First-principles data

Task: estimate the optB88-vdW result for Cd-site Sb (SbCd) in trigonal ordered Cd0.5Zn0.5S [P3m1] (11.1% Sb) (remark: doubtful: the moment doesn't fit the electron count, so bands are partly filled on this k-mesh).
Answer: net spin moment of the cell 0.750 μB and largest spin moment on one atom 0.376 μB

Q: What does PBEsol give for a neutral Zr monovacancy (VZr) in cubic ZrBaO3 (35-atom cell)?
A: The net spin moment of the cell is 4 μB and the largest spin moment on one atom is 0.391 μB.